Calculated properties

Crystal	Symmetry	Case	Theory	Remark	Result
ZnTe:I (F-43m, N_I = 2.8×10²⁰ cm⁻³, 1.56% of Te sites)	-	periodic array of neutral dopants, at the undoped r2SCAN+rVV10 lattice, no spin-orbit coupling	TASK on r2SCAN geometries	the same calculation in HSE06 missed its lab check; the sampled k-points may miss some valleys	upward shift of the absorption onset energy (pristine host, same electron density, uniform neutralising background) 0.426 eV; optical mass of the pristine host at the same free-electron density with compensating jellium 0.250 m₀; unscreened plasma frequency of the undoped host with the same number of electrons in a jellium background 1.24 eV
TaC	Fm-3m	dissolved Ga, rich limits set by the pure elements or spontaneous vacancies, ignoring other compounds	r2SCAN	this method missed its lab check	activation energy for C-vacancy-mediated diffusion at equilibrium under Ta-rich conditions, referenced to the most stable site 4.39 eV; equilibrium Ea for C-vacancy-assisted diffusion from the ground-state site, C-rich 6.28 eV
Ba-doped antipolar orthorhombic Pbca ZrO₂ with 6.25% Ba on the cation sites and 3.12% charge-compensating O vacancies on the O sites	-	clamped to the polar phase's (111) plane at 0% biaxial strain, in its own lowest orientation, one quasi-random Zr30Ba2O62 cell	r2SCAN	not checked against measurements	relative energy with respect to the ferroelectric Pca2_1 film -18.8 meV per formula unit
cubic iridium	#225	random substitution of iridium by fluorine, 12.0 per 100 lattice sites	r2SCAN on PBEsol geometries	the lattice partly rebuilt itself on relaxing	approx. Ir share of PDOS(EF) 98 %; approx. F share of PDOS(EF) 2 %
orthorhombic iridium monosilicide	#62	rhodium interstitial migration, axes b < a < c	r2SCAN	not checked against measurements	energy barrier for migration parallel to [010] 1.61 eV; 3D migration barrier 2.45 eV; transition-state solution energy of Rh, highest saddle, vs. elemental bulk Rh 3.42 eV; ΔE (true interstitial − most stable form, on a host atom's site) 0.03 eV; Em for the direct interstitial mechanism, solute never residing on a host site 2.11 eV
Cl incorporated on the Si sublattice where Si-terminated NiSi₂(111) meets Ta-terminated WC-type TaN(0001) in a coincidence lattice	-	one solute atom per 0.88 nm², matched at 7:12 surface cells, rotated by 10.9°, TaN strained by -1% and -1%	r2SCAN	this method missed its lab check; an idealized interface, with no sites tried inside the TaN; the host has moments that may be an artifact; the conductor would break within itself first	Rice-Wang embrittlement energy per solute atom, signed negative for embrittlers and positive for cohesion enhancers, solute ending up on the NiSi₂ fracture surface -1.96 eV; change in work of separation per unit area, solute on the NiSi₂ fracture surface -0.36 J/m²
β-phase Si₃N₄(0001) at coverages of 6.0 NH₂ nm⁻² and 6.0 NH nm⁻²	-	reaction N-H* + SiMe2(OMe)2 → N-SiMe2(OMe)* + MeOH (first ligand exchange), 1.50 nm² cell	HSE06-D3(BJ)//r2SCAN+rVV10 with a CCSD(T) cluster correction	not checked against measurements	energy of adsorption of the unreacted species (exothermic taken as negative) -0.59 eV; net energy change from isolated reactants to isolated products 0.00 eV; ΔE (separated reactants → adsorbed products, before desorption) -0.42 eV; gaseous product desorption energy 0.41 eV
a Ge vacancy near the interface of SiO2 on Si0.5Ge0.5(001) strained to Si	-	6.2 Å into the Si0.5Ge0.5 from interface 2, at a site bonded to 2 Ge + 2 Si	HSE06	one site in one model; one charge is only metastable; a nearby site is lower; a lower state of another sort isn't counted; not converged with the cell's size; this method missed its lab check; includes rebonding	defect level above the Si₀.₅Ge₀.₅ VBM for a change of charge from -2 to -3 with atoms frozen in the initial-state geometry 1.39 eV; Franck-Condon relaxation energy in charge state -3 after the vertical transition from -2 0.13 eV; defect level above the Si₀.₅Ge₀.₅ VBM for a change of charge from -3 to -2 with atoms frozen in the initial-state geometry 0.97 eV; Franck-Condon relaxation energy in charge state -2 after the vertical transition from -3 0.28 eV; ΔQ (-2/-3) 8.1 amu^½ Å